DFT results

When tetragonal MgCdSTe (space group No. 119) is calculated with PBEsol+D3(BJ), the mean density of states in a window of roughly ±0.2 eV centred on EF is 0.123 states/eV per atom. We ran PET-OMat-S (machine-learned potential) on Sr2ZnGeN (space group P21/m) and found that its cell volume per atom is 23.8 Å³/atom. We ran r2SCAN on chalcopyrite AlAgTe₂ (at a pressure of 1.5 GPa) and found that its calculated band gap Eg is 1.81 eV. Measurements on AlAgTe2 (chalcopyrite, I-42d) at ambient pressure find a band gap of 2.35 eV. When rhombohedral CuSc₅Se₆S₂ (space group No. 160) is calculated with BLYP, the me* is 0.80 m_e. We ran r2SCAN on tetragonal NiCo₄RhCu₂ (space group No. 123) (cell parameters taken from Ir₂RhCo₄Ni) and found that its calculated band gap Eg is 0.00 eV. When orthorhombic PbSn₃Co₂ (space group No. 42) is calculated with PBEsol, the lowest optical-branch frequency at the BZ center (negative for an imaginary mode) is 91.74 1/cm. We ran r2SCAN0 on monoclinic Al₂ScBN₄ (space group No. 10) and found that its calculated minimum direct band gap is 4.091 eV. We ran r2SCAN+SOC on tetragonal MoNb₃C₄ (space group No. 139) and found that its cell volume per atom is 11.0 Å³/atom. We ran r2SCAN on trigonal Co₁₀WNb (space group No. 149) (at a pressure of 3 GPa) and found that its net spin moment is 1.15 μB/atom. We ran PBEsol on monoclinic Fe₃MnB₄ (space group No. 12) and found that its net spin moment is 0.65 μB/atom. We ran PBEsol on MgY2SiSe6 (space group R-3) and found that its cell volume per atom is 24.1 Å³/atom. We ran PBEsol on tetragonal Fe₃B₂ (space group No. 127) (at a pressure of 6 GPa) and found that its cell volume per atom is 8.2 Å³/atom. We ran PBEsol on hexagonal TiNb₄C₃ (space group No. 194) and found that its formation energy from the elements is -0.52 eV atom⁻¹. We ran HSE06+D3(BJ) on 6R-TaSe₂ (space group No. 160) (+1% biaxial (0001) strain at constant perpendicular cell length) and found that its mean density of states in a window of roughly ±0.2 eV centred on EF is 0.495 states/eV per atom. We ran HSEsol on Co2C (space group Pbcn) (on the lattice of Co2N) and found that its mean density of states in a window of roughly ±0.4 eV centred on EF is 0.630 states/eV per atom. We ran r2SCAN on Mn2Co4SiGe (space group P4/mmm) and found that its net spin moment is 1.25 μB/atom. We ran PBEsol on tetragonal AlAu₃Sr₂Ge₄ (space group No. 115) (under uniaxial strain of +1.6% in the [001] direction) and found that its cell volume per atom is 20.8 Å³/atom. We ran PBEsol on rhombohedral MoLi₃O₃H₃ (space group No. 146) (remark: doubtful) and found that its me* is 3.68 m_e. We ran PBEsol+SOC on CeAg2In (space group Fm-3m) and found that its net spin moment is 0.14 μB/atom. When trigonal Al₃Ga₅Te₃Se₅ (space group No. 156) (shear strain of +3.6% between the [112̄0] and [11̄00] directions) is calculated with r2SCAN+D3(BJ), the me* is 0.52 m_e. When monoclinic MoW₂S₄Te₂ (space group No. 8) is calculated with optB88-vdW, the calculated band gap Eg is 0.76 eV. When tetragonal Au₂Pt₉Cr (space group No. 123) is calculated with HSE06, the calculated band gap Eg is 0.00 eV. We ran LDA on rhombohedral NiCo₃Pt (space group No. 160) and found that its net spin moment is 1.17 μB/atom. When RePtS3Se (space group P3m1) is calculated with HSE06, the net spin moment is 0.16 μB/atom.